gas-phase dissociative electron attachment e⁻ + SeCl(OMe) → Se(OMe) + Cl⁻ / CCSD(T)//ωB97X-D3(BJ) (remark: not checked against measurements) / thermochemical threshold at 0 K -0.90 eV
amorphous TiO2 with 4.1 OH per 100 Å² of surface, reaction O-H* + Ru(EtCp)(NC4H4) → O-Ru(EtCp)* + pyrrole (Ru(EtCp)(NC4H4) = (ethylcyclopentadienyl)(pyrrolyl)ruthenium), supercell area of 1.46 nm² / HSE06-D3(BJ)//r²SCAN+rVV10 (remark: not checked against measurements; one patch of a glass that a learned potential made) / ΔEr for forming the adsorbed products from the non-interacting reactants -1.48 eV / overall reaction energy, separated reactants to separated products -0.54 eV / reaction energy from the separated reactants to the separated products, with the surface annealed -0.78 eV / ΔE_des (gaseous product) 0.95 eV
dissociation of adsorbed RuO(acac) into adsorbed RuO and adsorbed acetylacetonate on the (10-15) surface of Ru, acac: acetylacetonate / harmonic transition-state theory on rev-vdW-DF2 (remark: this method missed its lab check on barriers) / log10 kf(200 °C) in s⁻¹ 3.9 / log10 kf(300 °C) in s⁻¹ 5.6 / log10 kf(400 °C) in s⁻¹ 6.8 / log₁₀(k_−1/s⁻¹), reverse step, per site with θ = 1 for each reacting adsorbate, T = 300 °C 2.4
amorphous InGaZnO4 of low density (5.53 g/cm³), O atom (bonded to 2 Ga and 1 Zn; 2.96 Å from the defect) at interstitial H (charge +1; as a hydroxyl; nearest metals Zn at 2.3 Å, Ga at 2.4 Å, Zn at 2.8 Å, Zn at 2.9 Å and Zn at 3.1 Å) / r2SCAN meta-GGA (remark: not checked against measurements; a learned potential made the glass; without the cell's charged background, about 0.2 eV higher per unit of positive charge; with the core hole its sign may differ) / O 1s XPS binding energy shift (initial-state approximation) referenced to the mean of all O sites in the defect-free film 0.41 eV / O 1s binding energy shift in the initial-state approximation, relative to the same atom without the defect 0.03 eV
thermal ALD of CoSi2 on Si-terminated CoSi2(111) from Co(tmeda)Cl2, then SiH4, then H2, doses: 10 Pa for 2 s then 100 Pa for 10 s then 100 Pa for 10 s, with 5 s purges, tmeda: tetramethylethylenediamine / a mean-field microkinetic model on optB88-vdW//rev-vdW-DF2 (worse than guessing on published processes) (remark: this model missed its lab check; growth from the precursor alone may be false; the precursor already loosens a ligand as it lands; the model has no sink for the precursor's carbon, so any that stays limits growth; some by-products' volatility is assumed; saturation is unsure, as dense layers rebuild the surface; self-limited growth) / net Co GPC at 100 °C 0.56 atoms/nm² / net Si GPC at 100 °C 0.89 atoms/nm²
gas-phase reaction Al(CH3CH(CH2)CH3)Cl2 → AlHCl2 + CH3C(CH2)CH3 / RPBE//PBE0-D3(BJ) (remark: the same calculation in ωB97M-V missed its lab check on main-group barriers) / single-step activation enthalpy at 298 K 108.8 kJ mol⁻¹
amorphous HfO2 on amorphous InGa3Zn2O8, Hf atom (bonded to 6 O at 2.01 to 2.50 Å; 5.6 Å into the amorphous HfO2 from the interface) in a stack / HSE06 hybrid DFT (remark: one small model of the interface) / ground-state intrinsic atomic orbital (IAO) charge on the hafnium atom 1.51 e
2×1 reconstruction of the clean Si(001) surface, reaction Ge2H6(g) → Ge2H5* + H* (dissociative adsorption) at neighbouring atoms of two dimers in one row (bare Si and bare Si), surface supercell of 2.36 nm² / r²SCAN+rVV10 (remark: not checked against measurements) / adsorption energy before reaction (negative if bound) -0.71 eV / energy change on going from the separated reactants to the product -2.46 eV